reaction Si$_3$H$_8$* + F* → SiH$_3$SiH$_2$SiH$_2$* + HF* on Si-terminated tetragonal WSi$_2$(112) precovered with 14.5 F per nm², cell cross-section 1.24 nm^2 by rev-vdW-DF2 (remark: the layer has a lower arrangement that the search missed; the surface itself rearranges; the layer rearranges into a lower form than its reference; may include a further rebuilding of the surface) => d$_{TS}$(Si-H), breaking bond 1.86 Å, length of the forming H-F bond in the transition state 1.24 Å, magnitude of the TS imaginary frequency with the slab atoms held fixed 956 1/cm, net Bader charge on the adsorbate in the activated complex -0.16 e, ΔE$_{ZPE}$‡ for the forward reaction -0.08 eV
intralayer interstitial N in free-standing monolayer MoSe$_2$ (2H phase) by dielectric-dependent range-separated hybrid r²SCAN (remark: the same atoms are lower as another defect; a charge is only barely stable; such values missed their lab check) => (0/1−) charge transition level above the VBM 2.30 eV, (0/1−) charge transition level below the CBM 0.14 eV, vacuum-referenced (0/-1) charge transition level -3.69 eV
elementary step CH$_3$C(CH$_2$)CH$_2$* → CH$_2$CCH$_2$* + CH$_3$* over Al/Cu-terminated η2-CuAl(001) with lattice axes ordered b < c < a by rev-vdW-DF2 (remark: not checked against measurements) => ΔE of reaction with adsorbates at infinite separation -0.02 eV
hexagonal germanium(IV) oxide, hafnium-nitrogen pair (Hf$_{Ge}$–N$_{O}$), ground-state structure at each charge state q by HSE06 (remark: the pair may not be bound; the supercell may bias an open shell's anisotropy; not checked against measurements) => CTL (+1/0) referenced to the valence band edge, cell volume changed hydrostatically by -1.5% 2.164 eV, CTL (+1/0) referenced to the valence band edge, cell volume changed hydrostatically by +1.5% 2.103 eV, Fermi level above E$_V$ at which the stable charge state changes between +1 and 0, with -2% biaxial strain in the (001) plane 2.177 eV, Fermi level above E$_V$ at which the stable charge state changes between +1 and 0, with +2% biaxial strain in the (001) plane 2.067 eV, (+1/0) charge transition level above the VBM at -1% strain under uniaxial stress along [100], most favorable defect orientation 2.168 eV, (+1/0) charge transition level above the VBM at +1% strain under uniaxial stress along [100], most favorable defect orientation 2.152 eV
adsorbed CH$_3$CH(CH$_3$)OH → adsorbed CH$_3$CH(CH$_2$)OH + adsorbed H on Ir(111) bearing 2.5 Me-amd ligands per nm², 1.61 nm² cell, Me-amd: N,N'-dimethylacetamidinate by harmonic transition-state theory on rev-vdW-DF2 (remark: this method missed its lab check on clean surfaces' barriers; any barrier to entering the layer is left out; may be too fast, as any rise to the separated fragments isn't counted) => base-10 logarithm of the reaction probability per incident gas molecule at 300 °C, if not blocked by the layer -5.9
Si(100)-(2×1), with one H on each dimer atom, etch step (*Si)2(*SiH)Si• + CH3F(g) → (*Si)2(*SiH)SiF + CH3(g) (the dangling bond taking F from CH3F), 1.18 nm² cell by HSE06-D3(BJ)//r²SCAN+rVV10 (remark: its k-points omit Γ, so the gap may be too wide) => E$_{LUMO}$ of the reacted slab (E$_{vac}$ = 0, any gas product removed) -3.61 eV
monolayer PtSSe on monolayer PtSe$_2$, Se-Pt-S from the bottom, in AbC AbC stacking, stacking listed bottom to top, anions in uppercase, layers strained to a common in-plane lattice constant by LDA (remark: not checked against measurements) => spacing of the atomic planes bounding the van der Waals gap 2.409 Å, electrostatic potential step Δφ across the slab (vacuum above minus below) -641.9 mV, interlayer shear mode frequency in the rigid-layer approximation 32.6 1/cm, rigid-layer breathing mode frequency 32.1 1/cm
amorphous phase of In-Ga-Zn-O with 1:1:2 cation stoichiometry, metal with a share of the trapped electrons at an O vacancy holding one H (charge -1; with two electrons trapped on metals) by r2SCAN (remark: such values missed their lab check; a learned potential made the glass; most sites may ionize in a larger cell; some sites include a lasting rearrangement of the glass; most sites are probably less stable than at charge +1) => ⁶⁷Zn QCC magnitude (C_Q), avg. of 14 sites where the metal is Zn 22.8 MHz, smallest magnitude of C_Q = e²qQ/h for ⁶⁷Zn among 14 sites where the species is Zn 11.5 MHz, max abs(C_Q) of ⁶⁷Zn over 14 sites where the atom is Zn 42.7 MHz, standard deviation (1σ) of the magnitude of the ⁶⁷Zn quadrupolar coupling constant C_Q over 14 Zn sites 9.1 MHz
N on O's site with added H near the interface of amorphous SiO2 on amorphous InGaZnO4, 1.3 Å into the amorphous InGaZnO4 from interface 1 by r2SCAN (remark: one site in one model; shallow levels aren't counted; the passivant doesn't stay bonded at the defect; includes a wider rearrangement of the stack; a more oxidized form may be more stable) => lowest-formation-energy charge state with the Fermi level at the valence band edge of amorphous InGaZnO$_4$ 6 e, stable charge state with the Fermi level at the conduction band minimum of a-InGaZnO$_4$ 0.00 e
SiHCl2 adsorbed on Si-terminated CoSi2(111) precovered with 2.7 Me-amd per nm², 1.49 nm² cell, Me-amd: N,N'-dimethylacetamidinate by rev-vdW-DF2 (remark: this method missed its lab check on clean surfaces; the layer has a lower arrangement that the search missed) => formation energy E$_f$ with respect to gaseous HCl, SiH$_4$ and H$_2$ -2.70 eV
HfF$_4$ ($\bar{1}$11) surface, reaction HfH4* → Hf vacancy + HfH4(g) at a top Hf atom (originally bonded to 6 F), 1.78 nm^2 surface supercell by ωB97M-V//r²SCAN+rVV10 (remark: not checked against measurements) => ΔE$_{des}$ of the etch product 3.66 eV
homogeneous gas reaction SiCl(CH$_3$)$_3$ + O → SiCl(CH$_2$)(CH$_3$)$_2$ + OH (abstraction by O) by r²SCAN-D4//ωB97X-D3(BJ) (remark: the same calculation in ωB97M-V missed its lab check on activation energies) => H(TS) − H(separated reactants) at 298 K on the triplet (S = 1) surface -19.7 kJ/mol
diamond-cubic Ge (Fd-3m), Pt on Ge's site, at the measured lattice, charge +1, spin 1/2, about C3v symmetry, nucleus: Ge with 1 Pt at 2.41 Å and 3 Ge at 2.46 Å, 2.41 Å from the atom with the most spin by DD-PBE0 on HSE06 geometries (remark: sensitive to the k-mesh; rough, as it's sensitive to the k-mesh; the isotropic part lacks core polarization) => isotropic component of the germanium-73 hyperfine tensor -58.9 MHz, ⁷³Ge anisotropic hf coupling A$_{aniso}$ (A∥ = A$_{iso}$ + 2A_aniso) -8.45 MHz
bare cubic TaN(100), distorted, O atom (in ClMoO2; bonded to Mo, and to Ta of the surface; one of 2 alike) of the adsorbed product of the step MoO2Cl2 → MoO2Cl* + Cl*, coverage 0.65 per nm² by RPBE ΔSCF on r²SCAN+rVV10 geometries (remark: not checked against measurements; the thin slab distorts; the surface is metastable, as it has a lower form; the program warned about the relaxation's electronic state; the slab is probably too thin, so it may be 0.4 eV off; the product may have lower forms) => BE(O 1s) + Φ(adsorbate-free surface) − BE(O 1s, O bonded to Mo in MoO$_2$Cl$_2$ gas) -5.02 eV
columbium (Im$\bar{3}$m), Co on Nb's site at the coherent twin boundary on (112), translated along the interface relative to the ideal geometry by r2SCAN => m_Co at the fault-plane nearest site 1.43 μB, m_Co away from the fault (bulk-like site) 1.45 μB
polar orthorhombic (Pca21) HfO$_2$ with Nd on 6.25% of the cation sites and compensating vacancies on 1.56% of the O sites, (001) film, 0% epitaxial strain, one Hf$_{30}$Nd$_2$O$_{63}$ SQS supercell by LDA (remark: not checked against measurements) => lattice constant a 5.206 Å, cell parameter b 5.000 Å, unit-cell edge c 5.036 Å
extra Rh atom in organosilicate glass (SiCOH) with one methyl group to three Si, q = 0, mean over supercells by HSE06 on r²SCAN geometries (remark: not checked against measurements; the glass is a bond-switching model) => barrier to diffuse 10 Å from its lowest-energy site 1.40 eV
monoclinic zirconium(IV) oxide (P2$_1$/c), tantalum-for-zirconium substitution (Ta$_{Zr}$), charge 0, spin 1/2, about C1 symmetry, nucleus: O with 3 Zr at 2.17 to 2.25 Å and 1 Ta at 2.23 Å, 2.23 Å from the atom with the most spin by DD-PBE0 on HSE06 geometries => ¹⁷O A$_{iso}$ 2.35 MHz, ¹⁷O anisotropic hfi parameter (A∥ − a)/2 -1.68 MHz, C$_Q$(¹⁷O) -1.42 MHz, net spin within the atom's Voronoi cell 0.026 electrons
bare NiAl(110), ordered monolayer of the carboxylic acid C12H22O2 (R-COOH → RCOO* + ½ H2, R = undec-10-enyl), 3.46 molecules per nm², 2 per cell by rev-vdW-DF2 (remark: this kind of calculation missed its lab check) => monolayer height, measured from the uncoated surface's highest atom to the molecules' highest atom with H omitted 11.4 Å
wurtzite beryllium monoxide, copper diffusing interstitially, path: the lowest for long-range travel within one plane, charge 0 by HSE06 (remark: a rival form or path lies close; not checked against measurements) => migration volume (positive if pressure raises the barrier) 1.1 Å^3
elemental tantalum (Im$\bar{3}$m), dissolved Fe by r2SCAN (remark: this method missed its lab check on differences between solutes) => equilibrium E$_a$ for diffusion via vacancies, from the ground-state site 4.13 eV
amorphous Al$_2$O$_3$ layer between (001)-oriented TaN electrodes with an additional 4.8 oxygen atoms per square nanometre, Al atom (bonded to 5 O at 1.90 to 1.97 Å and 1 F at 1.91 Å; bonded to the added F; 4.0 Å into the amorphous Al2O3 from the electrode's outer plane) at F on O's site (2.1 Å into the amorphous Al2O3 from the electrode's outer plane) in a stack by r2SCAN (remark: one small model of the interface; the stack has a lower, rebuilt form) => Al Bader charge (ground state) 2.60 e, electron gain on the core-hole atom in bands within about 1 eV of the Fermi level 0.00
gallium monoarsenide, zinc-vacancy pair (Zn$_{Ga}$–V$_{As}$), charge -1, spin 1/2, about Cs symmetry, nucleus: Ga with 4 As at 2.45 to 2.46 Å, 4.14 Å from the atom with the most spin, mean of 2 alike by r²SCAN on HSE06 geometries (remark: this charge is never the stable one; the isotropic part lacks core polarization; in a test radical the isotropic part was over 25% off the all-electron value) => ⁶⁹Ga isotropic hyperfine coupling 148 MHz, b(⁶⁹Ga) (axial hf term, A∥ = a + 2b) 6.51 MHz
the reaction CH3OH* → CH3O* + H* on Ru(10-15) precovered with 2.4 Me-amd per nm², 1.69 nm² cell, Me-amd: N,N'-dimethylacetamidinate by rev-vdW-DF2 (remark: this method missed its lab check on clean surfaces' barriers) => E$_a$ from the adsorbed reactant 0.60 eV, reverse activation barrier from the separately adsorbed products 1.15 eV
reaction 5 Mo((CH3)3CN)2(N(CH3)2)2(g) + 3 SiH4(g) → Mo5Si3(s) + 10 CH3C(CH2)CH3(g) + 20 HCN(g) + 31 H2(g) by ωB97M-V with measured sublimation enthalpies and rev-vdW-DF2's formation energy of the solid (remark: this method missed its lab check) => change in enthalpy on reaction, ΔH, at 298 K 25.38 eV
o-hafnium(IV) oxide (Pca2$_1$), silicon-oxygen pair (Si$_{Hf}$–O$_{i}$), charge -2, at a 3-fold site of O, C1 symmetry, local vibrational mode: the highest of 3 found about its light atoms, mainly a stretch of Si-O by RPBE at r²SCAN's lattice (remark: its lab check passed, but had no case like this) => ω$_{harm}$ 834 1/cm
near-interface Si vacancy in Si$_2$N$_2$O/Si(001), 0.9 Å into the Si from interface 2, at a site bonded to 1 N + 1 O + 2 Si, Fermi level at the VBM of Si, against Si by r2SCAN (remark: one site in one model; its rebonding leaves an atom further out short of a bond; not checked against measurements) => E$_f$ (q = +2) 3.09 eV
gas-phase dissociative electron attachment e⁻ + VH(OEt)3 → VH(OEt)2 + OEt⁻ by B2GP-PLYP-D3(BJ)//ωB97X-D3(BJ) (remark: not checked against measurements) => reaction threshold energy from thermochemistry at 0 K 1.92 eV
amorphous InZnO_x (In/Zn = 1/5), Zn atom (bonded to 4 O; 3.00 Å from the defect) at interstitial H (charge -1; as H on metal; nearest metals Zn at 1.6 Å, Zn at 1.9 Å, Zn at 2.1 Å, Zn at 3.0 Å and Zn at 3.1 Å) by r2SCAN (remark: such values missed their lab check; a learned potential made the glass; usually not the lowest form at this charge; the sign means little, as η is near 1) => ⁶⁷Zn NMR quadrupolar coupling parameter C_Q -11.3 MHz, EFG asymmetry parameter η 0.96
β-Si$_3$N$_4$(0001) surface terminated with 6.0 NH$_2$ and 6.0 NH per nm², band of the antisymmetric N-H stretch of weakly hydrogen-bonded NH2 bonded to Si (2 modes per cell) at the reacting site after the step N-H* + Mo(NtBu)2(NMe2)2 → N-Mo(NtBu)2(NMe2)* + HNMe2, supercell cross-section 1.5 nm² by r²SCAN+rVV10 (remark: not checked against measurements; the product may have lower forms) => infrared band strength per cell for out-of-plane polarisation 19 km/mol
reaction AlH3(N(CH3)3)* → AlH2(N(CH3)3)* + H* on Rh(111) precovered with 2.5 Me-amd per nm², 1.57 nm² cell, Me-amd: N,N'-dimethylacetamidinate by harmonic transition-state theory on RPBE//rev-vdW-DF2 (remark: may be too fast, as any rise to the separated fragments isn't counted) => base-10 logarithm of the reaction probability per incident gas molecule at 300 °C, if not blocked by the layer 0.0
[Sb(C$_2$H$_3$O$_2$)(OH)$_5$]- in aqueous media, octahedral, singlet, ligand bound by 1 carboxyl O; ligand, in any protonation state: acetate by ωB97M-V/SMD//B3LYP-D4 with no outer waters => HOMO energy level (E$_{HOMO}$) -10.350 eV, LUMO eigenvalue (state may have diffuse character) 0.414 eV, solvation free energy (continuum model) -292.6 kJ/mol, dipole moment about the center of mass 8.93 D